Computed values

When the reaction GeH4(g) → GeH3* + H* (dissociative adsorption) at the two atoms of one dimer (bare Si and bare Si) on otherwise H-terminated Si(001)-(2×1) (2.36 nm² simulation cell) is calculated with r²SCAN+rVV10, the interatomic distance of the newly created Ge-Si bond in the reaction product is 2.38 Å and the interatomic distance of the newly created H-Si bond in the reaction product is 1.49 Å.
We ran r²SCAN+rVV10 on the reaction GeH4(g) → GeH3* + H* (dissociative adsorption) at the two atoms of one dimer (bare Si and bare Si) on clean Ge(001)-2×1, with its top layer of Si (2.56 nm² cell) and found that its interatomic distance of the newly created Ge-Si bond in the reaction product is 2.37 Å and its interatomic distance of the newly created H-Si bond in the reaction product is 1.49 Å.